DFT results

| formula | space group | functional | remark | result |
|---|---|---|---|---|
| LaNiRhAsP | P4/nmm | DFT-r2SCAN | - | elastic constant (C12) 92.8 GPa; elastic constant (C66) 48.1 GPa |
| cobalt manganese ruthenium nitride (CoMn2RuN4) | P1, No. 1 | DFT-r2SCAN | - | elastic constant (C14) 2.4 GPa |
| magnesium cobalt iron oxide (MgCoFeO4) | P4122, No. 91 | r2SCAN+U | - | elastic constant (C11) 317 GPa; elastic constant (C12) 116 GPa; elastic constant (C13) 151 GPa; elastic constant (C33) 272 GPa; elastic constant (C44) 102 GPa; elastic constant (C66) 67.3 GPa |
| cobalt palladium telluride (CoPd2Te4) | C2/m, No. 12 | DFT-r2SCAN | - | elastic constant (C22) 119 GPa |
| V5S8 (pentavanadium octasulfide) | P312, No. 149 | r2SCAN+rVV10 | - | elastic constant (C44) 40.4 GPa |
| intermetallic V14MoRu | P4/mmm, No. 123 | DFT-r2SCAN | - | elastic constant (C44) 35.2 GPa; elastic constant (C66) 36.1 GPa |
| intermetallic Mn3Ni9Ga3Al | Pm-3m, No. 221 | DFT-r2SCAN | elastically unstable | elastic constant (C11) 88.9 GPa |
| titanium tin selenide (TiSnSe) | P4/nmm, No. 129 | DFT-r2SCAN | - | elastic constant (C44) 19.8 GPa |